At the PBE level, orthorhombic PtMnF8 (Imm2, No. 44) shows a maximum local magnetic moment of 2.24 μ_B, a μ_0M_s of 0.00 T and an energy change from FM to the most stable non-FM ordering of -2 meV per magnetic atom.

At the r²SCAN+U level, NiMnF6 (P-31c) shows a maximum local magnetic moment of 2.55 μ_B and an energy change from FM to the most stable non-FM ordering of 3.6 meV per magnetic atom.

According to r2SCAN, tetragonal PdCu2SrO4 (P4/mmm, No. 123) has a maximum local magnetic moment of 0.46 μ_B, a μ_0M_s of 0.01 T, an absolute spin polarisation at the Fermi level of 56 % and an energy change from FM to the most stable non-FM ordering of -60.1 meV per magnetic atom.

At the r²SCAN+U level, rhombohedral NiSr2Ba2O5 (R-3m, No. 166) shows a maximum local magnetic moment of 1.69 μ_B, a μ_0M_s of 0.14 T and an energy change from FM to the most stable non-FM ordering of 0.0 meV per magnetic atom.

According to r2SCAN, orthorhombic FeMn2VB (Cmcm, No. 63) has a maximum local magnetic moment of 3.55 μ_B, a μ_0M_s of 0.00 T, an absolute spin polarisation at the Fermi level of 0.0 % and an energy change from FM to the most stable non-FM ordering of -196 meV per magnetic atom.

According to PBE, tetragonal Zn2Mn2N (I4/mmm, No. 139) has a maximum local magnetic moment of 2.06 μ_B, a μ_0M_s of 0.00 T, an absolute spin polarisation at the Fermi level of 0.0 % and an energy change from FM to the most stable non-FM ordering of -106 meV per magnetic atom.

At the r2SCAN level, orthorhombic V4Ti2H13 (Amm2, No. 38) shows a maximum local magnetic moment of 1.23 μ_B, a μ_0M_s of 0.00 T and an absolute spin polarisation at the Fermi level of 0.0 %.

At the PBE level, triclinic SnFeTe2 (P-1, No. 2) shows a maximum local magnetic moment of 2.59 μ_B, a μ_0M_s of 0.00 T and an energy change from FM to the most stable non-FM ordering of -147 meV per magnetic atom.

At the r2SCAN level, orthorhombic OsYbB4 (Cmmm, No. 65) shows a maximum local magnetic moment of 0.27 μ_B, a μ_0M_s of 0.00 T, an absolute spin polarisation at the Fermi level of 0.0 % and an energy change from FM to the most stable non-FM ordering of -4 meV per magnetic atom.

At the r²SCAN+U level, Ni2GaOF5 (Pmn21) shows a maximum local magnetic moment of 1.75 μ_B, a μ_0M_s of 0.00 T and an energy change from FM to the most stable non-FM ordering of -16 meV per magnetic atom.

At the r²SCAN+rVV10 level, CmWO3N (P1) shows a maximum local magnetic moment of 6.44 μ_B, a μ_0M_s of 0.00 T and an energy change from FM to the most stable non-FM ordering of -8 meV per magnetic atom.

At the r²SCAN+U level, monoclinic CrSbF8 (C2/m, No. 12) (remark: the magnetic order is undecided) shows a maximum local magnetic moment of 2.42 μ_B, a μ_0M_s of 0.22 T and an energy change from FM to the most stable non-FM ordering of 0.0 meV per magnetic atom.

According to r2SCAN, orthorhombic TaMnAsO2 (Cmcm, No. 63) has a maximum local magnetic moment of 3.72 μ_B, a μ_0M_s of 0.00 T, an absolute spin polarisation at the Fermi level of 0.0 % and an energy change from FM to the most stable non-FM ordering of -516 meV per magnetic atom.

According to r²SCAN+U, NiAl2GeO6 (R3) (remark: the magnetic order is undecided) has a maximum local magnetic moment of 1.68 μ_B, a μ_0M_s of 0.26 T and an energy change from FM to the most stable non-FM ordering of 0.0 meV per magnetic atom.

At the r²SCAN+U+rVV10 level, rhombohedral ReVF6 (R-3, No. 148) shows a maximum local magnetic moment of 2.20 μ_B, a μ_0M_s of 0.00 T and an energy change from FM to the most stable non-FM ordering of -59 meV per magnetic atom.

At the r²SCAN+rVV10 level, Rb5Fe2O3Br5 (R-3m) shows a maximum local magnetic moment of 3.36 μ_B, a μ_0M_s of 0.00 T and an energy change from FM to the most stable non-FM ordering of -555 meV per magnetic atom.